Calculated properties

With r2SCAN + SOC, we obtain for holes in Sn3As2S6 [P-3] (remark: The undoped crystal's own electrons and holes change the coefficient by 10 μV/K or more up to 10¹⁸ per cm³ at 600 K and up to 10¹⁹ at 900 K, and the second set's often at heavier doping and lower temperature too. Those values hang on the gap, and on giving electrons and holes the same relaxation time. r2SCAN usually makes a gap too narrow. HSE06 gives these bands a gap of 0.76 eV) a Seebeck coefficient at 300 K (doping 1e+18 per cm³) of 316 μV/K, a Seebeck coefficient at 300 K (doping 1e+19 per cm³) of 138 μV/K and a Seebeck coefficient at 300 K (doping 1e+20 per cm³) of 39 μV/K.

Calculations on p-type conduction in ordered GeTe₀.₂₅Se₀.₇₅ [Pmn2₁] with r2SCAN + SOC (remark: The undoped crystal's own electrons and holes change the coefficient by 10 μV/K or more up to 10¹⁸ per cm³ at 600 K and up to 10¹⁹ at 900 K, and the second set's often at heavier doping and lower temperature too. Those values hang on the gap, and on giving electrons and holes the same relaxation time. r2SCAN usually makes a gap too narrow. HSE06 gives these bands a gap of 0.81 eV) yield a Seebeck coefficient at 900 K (doping 1e+18 per cm³) of 202 μV/K, a Seebeck coefficient at 900 K (doping 1e+19 per cm³) of 428 μV/K, a Seebeck coefficient at 900 K (doping 1e+20 per cm³) of 289 μV/K and a Seebeck coefficient at 900 K (doping 1e+21 per cm³) of 123 μV/K.

Calculations on Ca₅Ta₄O₁₅ [P3̄c1] with r2SCAN meta-GGA yield a rms displacement at 298 K (Ca, c) of 0.105 Å, a rms displacement at 298 K (Ca, perpendicular to c) of 0.077 Å, a rms displacement at 298 K (Ta, c) of 0.055 Å, a rms displacement at 298 K (Ta, perpendicular to c) of 0.054 Å, a rms displacement at 298 K (O, c) of 0.090 Å and a rms displacement at 298 K (O, perpendicular to c) of 0.081 Å.

Calculations on NaHoP₂O₇ [P2₁/c] (temp. 300 K) with r2SCAN meta-GGA yield a lattice thermal conductivity of 1.2 W/(m K), an isotopically pure lattice thermal conductivity of 1.2 W/(m K), a lattice thermal conductivity in 100 nm grains of 1.1 W/(m K), a lattice thermal diffusivity of 0.61 mm²/s, an isochoric heat capacity of 2.02 MJ/(m³ K) and a heat capacity weighted anharmonic linewidth percent of frequency of 4.0.

With r2SCAN+U and HSE06, we obtain for NiTiO₃ [R3c] a largest shear thickness coupling k2 of 23.8 %, a largest clamped film e31f of 2.27 C/m² and a largest harvesting figure of 23.1 GPa.

Calculations on chalcopyrite-type CuPN₂ with r2SCAN meta-GGA yield an isochoric specific heat at 298 K of 0.519 J/(g K).

With HSE06 + SOC, we obtain for p-type conduction in Ag₂Ti₄O₉ [C2/m] a Seebeck coefficient at 900 K (doping 1e+18 per cm³) of 757 μV/K, a Seebeck coefficient at 900 K (doping 1e+19 per cm³) of 559 μV/K, a Seebeck coefficient at 900 K (doping 1e+20 per cm³) of 360 μV/K and a Seebeck coefficient at 900 K (doping 1e+21 per cm³) of 154 μV/K.

Calculations on p-type conduction in Ba₃SiS₅ [I4/mcm] with HSE06 + SOC yield a highest power factor over relaxation time (with a coefficient of at least 100 microvolt per K, 300 K) of 8.8 ×10¹⁰ W/(m K² s).